DFT results

Na4O(OH)2 (space group Pbam, no. 55) by r²SCAN+rVV10 → formation energy from the elements -1.40 eV/atom
matlockite-type BaIF by an optimally tuned hybrid (PBE-based, with a spin-orbit correction) → theoretical smallest vertical gap minus fundamental gap at the optimally tuned hybrid level 0.00 eV
MgZr2N2Se2 (space group R-3m, no. 166) by DFT (r2SCAN) → formation energy from the elements -1.75 eV/atom
Heusler ScPd2Al (space group Fm-3m) by DFT-PBE → magnetic moment per atom 0.00 μB/atom
Li2CoH7 (space group Imm2), no spin by DFT (r2SCAN) → formation energy from the elements -0.20 eV/atom
AuCu3-type ThSn3 by DFT (r2SCAN) → formation energy from the elements -0.42 eV/atom
EuCdSi (space group P63mc, no. 186) by DFT (r2SCAN) → incompressibility 50 GPa
ordered In0.75Ga0.25S (space group P-6m2, no. 187) by DFT (r2SCAN) → electronic dielectric permittivity ε_el (r2SCAN meta-GGA) 5.81
Cs2NiO2 (space group Immm), no spin by r²SCAN+rVV10 → formation energy from the elements -1.12 eV/atom
Cr2CCl2 (space group R-3m, no. 166) by DFT (r2SCAN) → theoretical density 4.04 g/cm³, cohesion energy 4.26 eV/atom
CaGe (space group Cmcm, no. 63) by DFT (r2SCAN) → magnetic moment per atom 0.00 μB/atom
B7O9Cl3 (space group R3, no. 146) by DFT (r2SCAN) → formation energy from the elements -2.21 eV/atom
Ti4InC3 (space group P63/mmc, no. 194) by DFT (r2SCAN) → theoretical density 5.65 g/cm³, energy relative to competing phases 1 meV per atom, cohesion energy 6.41 eV/atom, D(E_F) 0.26 per eV per atom
MgTiN2 (space group P2/c) by DFT-PBE → atomic volume 10.0 A^3/atom
RbTiF5 (space group P21) by r²SCAN+U → atomic volume 15.9 A^3/atom
NaCo2O4 (space group Pmmn, no. 59), double counting: following, kelvin: 600 by PBEsol+DMFT at 600 K → magnetic-ion contribution to the states at the poorer edge of the DMFT gap (0 if there is no gap or a wide band sets it) 0.0 %
LaVSb3 (space group Pbcm, no. 57) by DFT (r2SCAN) → atomic volume 26.3 A^3/atom
SnReF8 (space group Cmmm, no. 65) by DFT (r2SCAN) → magnetic moment per atom 0.00 μB/atom
CsSr2ReO6 (space group P21/m, no. 11) by DFT (r2SCAN) → formation energy from the elements -2.48 eV/atom
Ta2VC2 (space group Cmcm, no. 63) by DFT (r2SCAN) → atomic volume 11.6 A^3/atom
Cs2ScIO6 (space group Fm-3m, no. 225) by r²SCAN+rVV10 → magnetic moment per atom 0.00 μB/atom
Ba3Cu2Cd2Sb4 (space group P-3m1, no. 164) by r²SCAN+rVV10 → formation energy from the elements -0.76 eV/atom
K2PtI6 (space group R-3, no. 148) by r²SCAN+rVV10 → magnetic moment per atom 0.00 μB/atom
MgTa4C5 (space group I4/mmm, no. 139) by DFT (r2SCAN) → theoretical density 12.04 g/cm³, cohesion energy 7.62 eV/atom, D(E_F) 0.24 per eV per atom